First-principles data

r²SCAN gives C7H9LiO9S in P-1 a r²SCAN energy gap without spin-orbit interaction of 2.45 eV.

r²SCAN gives Na4Au2BiP in Amm2 a r²SCAN energy gap without spin-orbit interaction of 0.56 eV.